DFT results

formula  system  functional  net rise of the Si(OH) over the first 8.79 fs [Å]  net rise of the Si(OH) over the first 19.29 fs [Å]  net rise of the Si(OH) over the first 29.79 fs [Å]  net rise of the Si(OH) over the first 44.79 fs [Å]  net rise of the Si(OH) over the first 61.29 fs [Å]  net rise of the Si(OH) over the first 80.79 fs [Å]
Si0.5Ge0.5(100) with Si-bonded OH and Ge-bonded H on each dimer, placed on alternate sides of the row  recoil ejection of Si(OH) from the surface, single-trajectory result for a 8.413 eV outward normal recoil of the whole Si(OH) group, 2 Si-Si and 1 Si-Ge bonds to the surface, Si 2.18 Å below the highest atom, 1.22 nm² cell at 0 K  r2SCAN molecular dynamics  0.52  1.06  1.50  2.02  2.52  3.02